First-principles data

Crystal; Symmetry; System; Functional; Remark; Result
substitutional Hf on the W site next to S vacancy in freestanding 2H-WS2 monolayer; -; -; DFT-HSE06; "the spin is unsure; such sites, shapes and spins missed their lab check"; "net spin moment (charge +1) 3 μB; net spin moment (charge 0) 2 μB"
Ta2C; No. 164; Cu_i; PBEsol on r²SCAN geometries; not checked against measurements; solution energy (against bulk Cu) 4.04 eV
InGaZnO4 in the amorphous phase; -; "In atom (with a share of the trapped electrons; neighbours O at 2.10, 2.13 and 2.14 Å; nearest metal In at 2.79 Å; 2.74 Å from the defect) at interstitial H (charge -1; as a hydroxyl; nearest metals Zn at 2.4 Å, Ga at 2.5 Å, Ga at 2.5 Å, In at 2.7 Å and Zn at 3.2 Å)"; DFT-r2SCAN; "a learned potential made the glass; metals trap two of the electrons, and in HSE06 such forms are almost never as stable as charge +1; includes a lasting rearrangement of the glass"; gain of s electrons in the atom's sphere (relative to the same atom without the defect) 0.13
4H-SiC; No. 186; F_C, 4H structure, off-center F_C(h) with charge +1 at 1 × 10²⁰ cm⁻³, phonon scattering by carriers excluded, direction-averaged; PBEsol (partly with r²SCAN force constants) + T-matrix and Boltzmann transport; "the same calculation in r2SCAN missed its lab check on dopants that give free carriers; the defect's scattering is probably a little low; from a small supercell, whose images affect the defect strongly; rough, as an atom is too loosely held to be harmonic"; lattice thermal conductivity at 300 K (with only the defect's force-constant change) 140 W/(m K)
interstitial carbon at the Σ = 9 (221)[1-10] symmetrical tilt grain boundary in RuAl with the CsCl structure; -; area per solute atom of 0.80 nm²; DFT-r2SCAN; not checked against measurements; "Rice-Wang change in the work of separation per solute atom (negative if embrittling) (solute at its most stable site on either fracture surface) -0.40 eV; change in the work of separation per area (solute at its most stable site on either fracture surface) -0.08 J/m²; free-surface segregation energy from an interstitial site in bulk RuAl (negative if bound) (solute at its most stable site on either fracture surface) -1.37 eV"
HfZrO4; No. 7; (Al_Zr–C_O) defect complex, atomically ordered alloy, global-minimum geometry for each charge state q; DFT-r2SCAN; "the pair may not be bound; not checked against measurements"; "relaxation volume (charge -3, Fermi level at the valence band top) 7.3 Å³; relaxation volume (charge -3, Fermi level at the conduction band bottom) 1.1 Å³; slope of the formation energy with tensile biaxial strain in the (001) plane (charge -3, Fermi level at the valence band top) -57 meV/%; slope of the formation energy with tensile strain under uniaxial stress along [100] (charge -3, Fermi level at the valence band top) 48 meV/%"
outward diffusion of C at the Pd(100) surface; -; 1.6 C atoms/nm², from its most stable site 2.15 to 4.3 Å deep to that up to 2.15 Å deep; BEEF-vdW on rescaled rev-vdW-DF2 geometries; -; overall barrier (without zero-point energy) 1.03 eV
gas-phase ion-pair formation e⁻ + HfMeF → HfF⁺ + CH3⁻ + e⁻; -; -; r²SCAN-D4//ωB97X-D3(BJ); "not checked against measurements; the spin-orbit correction may lower a closed shell slightly too much"; thermochemical threshold energy at 0 K 10.09 eV
bare (0001) surface of α-Al2O3; -; intact adsorbed AlCl3, adsorbed at an areal density of 0.73/nm²; r²SCAN on r²SCAN+rVV10 geometries; -; shift of the vacuum level by the adsorbate (relative to the adsorbate-free surface) 0.38 eV
wurtzite AlN with In on 16.7% of the cation sites, with the dopants filling whole columns along c; -; stress-free, Al40In8N48 cell, lowest unconstrained path found for polarization reversal in 48 formula units; HSE06 on r²SCAN+rVV10 geometries; -; computed band gap (at the transition state) 4.03 eV
Rh2P; Fm-3m; -; DFT-r2SCAN; not checked against measurements; "Fermi surface area summed over both spins 31.9 Å⁻²; mean Fermi velocity 9.20 ×10⁵ m/s; density of states at the Fermi level 0.303 states/(eV atom)"
freestanding (011)-oriented monoclinic ZrO2 (P21/c) thin film with a thickness of 8 cation layers; -; surface cell: 1 × 2, adsorbates: none; one-shot HSE06 on r²SCAN+rVV10 orbitals and geometries; "not checked against measurements; the k-mesh can miss a band edge"; electron affinity (from the bulk band edge, mean of both faces) 1.71 eV
3C-SiC (space group F-43m) with 1.56% of the C atoms replaced by Sn (7.6×10²⁰ cm⁻³); -; neutral dopants in a periodic supercell, undoped r2SCAN lattice parameters, without SOC; DFT-r2SCAN; not checked against measurements; "shift on doping of the lowest level into which the valence band edge splits -0.135 eV; spectral weight of the lowest level into which the valence band edge splits 83 %; shift on doping of the second-lowest level into which the valence band edge splits 1.027 eV; spectral weight of the second-lowest level into which the valence band edge splits 14 %"
bare Co(0001); -; ordered monolayer of the phosphonic acid C2H7O3P (R-PO(OH)2 → RPO3H* + ½ H2, R = ethyl); r²SCAN+rVV10 on rev-vdW-DF2 geometries; this kind of calculation missed its lab check; packing density with the lowest energy per molecule (out of 3.17, 3.81 and 4.76) 4.76 molecules/nm²
Si30C10O55H30 supercell representing OSG (SiCOH) with 1 terminal methyl per 3 Si; -; reaction Si-O + HF → Si-F + H-O of one molecule with one Si-O bond, in the cleavage product of one 1.64 Å bond selected for a low saddle-point energy, between the attacked Si (bonded to 3 O, 1 C) and the leaving O (bonded to 2 Si, bond angle 124°); r²SCAN+rVV10; the glass is a bond-switching model; "distance from the attacked Si to the leaving O 3.37 Å; distance from the attacked Si to the molecule's F 1.60 Å; distance from the molecule's F to the transferred H 2.14 Å; distance from the leaving O to the transferred H 0.96 Å"
gas-phase reaction CoBr2 + H2 → CoHBr + HBr; -; -; transition-state theory on ωB97M(2)//PBE0-D3(BJ); "not checked against measurements; the saddle lies below the separated products; oxidative addition wasn't searched"; "log10 of the rate per molecule in s⁻¹ under 100 Pa of the co-reactant (200 °C) -10.2; log10 of the rate per molecule in s⁻¹ under 100 Pa of the co-reactant (300 °C) -7.4; log10 of the rate per molecule in s⁻¹ under 100 Pa of the co-reactant (400 °C) -5.4"
anatase TiO2 supercell of 24 formula units with 2 Ti replaced by In and 1 O vacancy; -; most stable configuration found, fully relaxed cell, orthorhombic Pmm2, parent anatase axes with a ≤ b; r²SCAN+rVV10; this method missed its lab check; "soft-mode frequency along a 60 cm-1; soft-mode frequency along b 249 cm-1; soft-mode frequency along c 311 cm-1; soft-mode share of the ionic permittivity along a 0.16; soft-mode share of the ionic permittivity along b 0.50; soft-mode share of the ionic permittivity along c 0.22"
reactant complex of the gas-phase ligand exchange Ru(Me-amd)2(CO)2 + BH3 → RuH(Me-amd)(CO)2 + BH2N(C(CH3)(NCH3))(CH3); -; "singlet; Me-amd: N,N'-dimethylacetamidinate"; r²SCAN-D4//ωB97X-D3(BJ); not checked against measurements; enthalpy at 298 K relative to the separated reactants -122.8 kJ/mol
reaction Rh(MeCp)(chd)(g) + 9/4 (CH3)3CNH2(g) → Rh(s) + 75/8 C2H4(g) + 9/4 HCN(g); -; chd: 1,3-cyclohexadiene; r²SCAN+rVV10//rev-vdW-DF2; this method missed its lab check, putting depositions too far uphill; "electronic reaction energy 11.32 eV; reaction free energy with each gas at 1 bar (200 °C) 3.74 eV; reaction free energy with each gas at 1 bar (300 °C) 2.35 eV; reaction free energy with each gas at 1 bar (400 °C) 0.97 eV"
Cu diffusion in bulk hcp Ru; -; -; DFT-r2SCAN; this method missed its lab check; "energy of the substitutional Cu above the most stable state of Cu there 0.00 eV; energy of the pair of substitutional Cu and a vacancy on Ru sites above the most stable state of Cu there 2.62 eV"
SiHI2 + H⁻ channel of DEA to gaseous SiH2I2; -; -; PBE0-D3(BJ)//ωB97X-D3(BJ); not checked against measurements; thermochemical threshold energy at 0 K 2.89 eV
free-standing (10-10) film of 4 cation layers cut from hexagonal (P-3m1) La2O3; -; orientation given in the axes of a 3.9 × 3.9 × 6.1 Å cell, both faces clean; r²SCAN+rVV10; "not checked against measurements; it may have no barrier to the lower form; only metastable; the k-mesh can miss a band edge"; "ionisation energy (face with the higher vacuum level) 4.96 eV; ionisation energy (face with the lower vacuum level) 4.93 eV; electron affinity (face with the higher vacuum level) 1.67 eV; electron affinity (face with the lower vacuum level) 1.64 eV; computed band gap (counting any surface states) 3.30 eV"
the reaction PH3* → PH2* + H* on Si-terminated PtSi(011) (axes b < a < c); -; -; rev-vdW-DF2; this method missed its lab check; "activation barrier from the adsorbed reactant 0.37 eV; energy of the transition state relative to the gas-phase reactant -0.40 eV"
β-Si3N4(0001) with 6.0 NH2 and 6.0 NH per nm²; -; "reaction Hf-N-H* + SiH2I2 → Hf-N-SiH2I* + HI (next cycle's ligand exchange; following N-H* + HfCl4 → N-HfCl3* + HCl and then N-HfCl3* + NH3 → N-HfCl2(NH2)* + HCl and then N-HfCl2(NH2)* + NH3 → N-HfCl(NH2)2* + HCl and then N-HfCl(NH2)2* + NH3 → N-Hf(NH2)3* + HCl; the grafted Hf is bonded to one N and two NH2 of the surface), 1.50 nm² cell"; ωB97M-V//r²SCAN+rVV10; "r2SCAN+rVV10 missed its lab check on barriers; a higher saddle may lie on the way"; "activation barrier (from the adsorbed state) 1.61 eV; transition-state energy (relative to the separated reactants) -0.40 eV; reverse barrier (from the adsorbed products) 2.05 eV; overall barrier (largest rise from any state to a later one, desorption included) 1.95 eV"
gas-phase ion-pair formation e⁻ + IrCp(C2H4)(CO) → IrCp(C2H4)⁻ + CO⁺ + e⁻; -; -; r²SCAN-D4//ωB97X-D3(BJ); not checked against measurements; thermochemical threshold energy at 0 K 15.85 eV
hexagonal GaN; -; (v_Ga–v_N) defect complex, charge +3, spin 3/2, about Cs symmetry, nucleus: Ga with 4 N at 1.93 to 1.95 Å, 1.94 Å from the atom with the most spin, mean of 2 alike; DFT-HSE06; "a state with opposed spins is lower; the ground state is unsure"; "quadrupole coupling eQVzz/h of ⁶⁹Ga 12.8 MHz; field-gradient asymmetry η 0.23; net spin on the atom (in its Voronoi cell) -0.005 electrons; net s spin on the atom (in its PAW sphere) -0.006 electrons; net p spin on the atom (in its PAW sphere) -0.011 electrons; net d spin on the atom (in its PAW sphere) 0.009 electrons"
Si2N2O glass; -; one N2 molecule, at the minimum-energy site of one simulation cell, centre 3.21 Å from the closest atom of the guest-free glass, closest contact N···O = 3.08 Å; rev-vdW-DF2 on r²SCAN+rVV10 geometries; "not checked against measurements; a learned potential made the glass; for the intact gas, which may also react with the glass"; solution energy (from the free gas, negative if bound) -0.29 eV
Al3Ni; Pnma; Al on Ni's site; DFT-r2SCAN; -; "relaxation volume (192-site supercell) 12.4 Å³; distance from the defect atom to the nearest Al atom 2.53 Å; displacement of the Al defect atom from the center of its site 0.08 Å"
gaseous Ta(OH); -; -; PBE0-D3(BJ); spin-orbit coupling is treated only roughly; "dipole moment 1.93 D; HOMO energy -4.80 eV; computed HOMO-LUMO gap 2.95 eV; zero-point energy 28.8 kJ/mol; standard entropy at 298 K 260 J/(mol K); harmonic wavenumber of the strongest infrared band 3974 cm-1"
a-InGaZnO (In:Ga:Zn = 3:1:2); -; "O atom (bonded to 1 In, 1 Ga and 1 Zn; 3.26 Å from the defect) at an O vacancy holding one H (charge +1; as H on metal; the missing O was bonded to 3 In; nearest metals In at 2.1 Å, In at 2.2 Å, In at 2.6 Å, Zn at 3.3 Å and Zn at 3.5 Å)"; LAK on r²SCAN geometries; "such values missed their lab check; a learned potential made the glass"; quadrupole coupling C_Q of ¹⁷O 4.70 MHz
Ce-doped Pbcn Hf0.5Zr0.5O2 (3.12 cat.% Ce); -; zero stress, one Zr16Hf15CeO64 special quasirandom structure (SQS); DFT-PBEsol; not checked against measurements; energy relative to the polar Pca21 phase 84.9 meV per formula unit
H-covered Ge(111); -; neutral Ga atom on Ge's site, 1.25 nm² cell; r²SCAN+rVV10; -; "mean length of the Ga atom's bonds to the host (in the top atomic layer) 2.45 Å; mean length of the Ga atom's bonds to the host (in the second atomic layer) 2.43 Å; mean length of the Ga atom's bonds to the host (in the third atomic layer) 2.43 Å; mean length of the Ga atom's bonds to the host (in the fourth atomic layer) 2.43 Å; mean length of the Ga atom's bonds to the host (in the eighth atomic layer) 2.42 Å; mean length of the Ga atom's bonds to the host (in the top atomic layer, without that site's H) 2.39 Å"